* amorphous HfO2 surface bearing 6.7 OH groups per nm², reaction Ge2H6 → GeH2(GeH3)* + H*, 1.19 nm² supercell: rev-vdW-DF2//r2SCAN+rVV10 (remark: not checked against measurements; one patch of a glass that a learned potential made; other bonds change too; the product is barely a minimum) reaction energy from the separated reactants to the adsorbed products 0.94 eV